Calculated properties

[r²SCAN] molybdenum platinum nickel silicide Mo2Pt4NiSi5 (space group #6), point defect Sb_Si (site 5 of 5), 1 in 10: a-axis length = 5.503 Å, b lattice parameter = 3.438 Å, lattice parameter c = 9.521 Å, average bond length at the dopant site (8 nearest neighbors) = 2.704 Å, change in cell volume per atom = 2.370 %
[GGA-PBE] rhombohedral KNbO3 (space group R3m), Ta substituting for Nb, 1 in 7: a-axis length = 5.730 Å, lattice parameter c = 7.048 Å, average bond length at the dopant site (3 nearest neighbors) = 1.921 Å, change in cell volume per atom = -0.347 %
[r²SCAN] Pb1 S1 Sn1 Te1 (space group #59): a-axis length = 4.343 Å, b lattice parameter = 6.223 Å, lattice parameter c = 8.730 Å, mass per unit volume = 6.834 g/cc, mean distance to the closest neighbouring atom = 2.978 Å, separation of the closest pair of atoms = 2.858 Å
[GGA-PBEsol] sodium iron oxide NaFeO2 (space group #12): a-axis length = 5.321 Å, b lattice parameter = 2.982 Å, lattice parameter c = 5.594 Å
[GGA-PBEsol] NaCl-type HfC, point defect Zr_Hf, 1 in 16: a-axis length = 4.621 Å, average bond length at the dopant site (6 nearest neighbors) = 2.319 Å, change in cell volume per atom = 0.183 %
[GGA-PBE] gallium aluminum nitride GaAlN2 (space group #166), point defect C_N, 25% C: a-axis length = 2.952 Å, lattice parameter c = 14.91 Å, average bond length at the dopant site (6 nearest neighbors) = 2.166 Å, change in cell volume per atom = 3.195 %
[GGA-PBEsol] Pd2Ni3 intermetallic (space group #12): a-axis length = 8.614 Å, b lattice parameter = 2.625 Å, lattice parameter c = 6.340 Å, mass per unit volume = 10.60 g/cc, mean distance to the closest neighbouring atom = 2.507 Å, angle between the a and c axes of the conventional cell = 121.8 °
[r²SCAN] Sn3Ge5Si4 (space group P3m1), Al substituting for Sn (next to 3 Ge and 1 Si), 16.7% Al: a-axis length = 4.061 Å, lattice parameter c = 20.38 Å, average bond length at the dopant site (4 nearest neighbors) = 2.503 Å, change in cell volume per atom = -1.774 %
[GGA-PBEsol] Cu2GaBi intermetallic (space group #187), point defect Sb_Bi, 1 in 8: a-axis length = 4.050 Å, lattice parameter c = 5.034 Å, average bond length at the dopant site (6 nearest neighbors) = 2.614 Å, change in cell volume per atom = -0.761 %
[GGA-PBE] tantalum phosphide TaP (space group #187), under -1.2% of biaxial strain in the (0001) plane: a-axis length = 3.281 Å, lattice parameter c = 3.369 Å
[GGA-PBEsol] O4 Si1 Sn1 (space group #65): a-axis length = 6.278 Å, b lattice parameter = 6.436 Å, lattice parameter c = 2.956 Å, mass per unit volume = 5.860 g/cc, mean distance to the closest neighbouring atom = 1.844 Å, Si–neighbour distance averaged over the 6 closest atoms = 1.836 Å
[LDA] lead tin selenide Pb2SnSe3 (space group #2), point defect Tl_Sn, 1 in 4: a-axis length = 4.245 Å, b lattice parameter = 7.286 Å, lattice parameter c = 11.24 Å, average bond length at the dopant site (6 nearest neighbors) = 3.060 Å, change in cell volume per atom = 0.414 %